HSE06 predicts that a nearest-neighbor Ti<sub>Hf</sub>–Y<sub>Hf</sub> pair in hafnium zirconate (No. 7) (polar orthorhombic phase, Hf and Zr in alternate (001) planes, charge 0, spin 1/2, about C1 symmetry, nucleus: Zr with 7 O at 2.03 to 2.29 Å, 2.27 Å from the atom with the most spin) (remark: hardly checked against measurements for such a metal; a lower, rearranged state exists; the isotropic part is numerically unsure by about 3 MHz; the isotropic part lacks core polarization) has a zirconium-91 principal hyperfine coupling (smallest in magnitude) of 4.25 MHz, a ⁹¹Zr principal hyperfine coupling constant of intermediate magnitude of 5.61 MHz and a zirconium-91 principal hyperfine coupling (largest in magnitude) of 5.93 MHz.